Calculated properties

According to PBEsol ΔSCF on r²SCAN geometries, Sc on Ga's site next to interstitial Li in wurtzite GaN (P63mc) (charge +1, atom: Li with 3 N at 1.90 to 1.94 Å and 6 Ga at 2.29 to 2.42 Å, part of the defect) (remark: such values missed their lab check, which had only other elements) has a Li 1s XPS chemical shift vs. Li on the Ga site (q = -2) of 3.47 eV.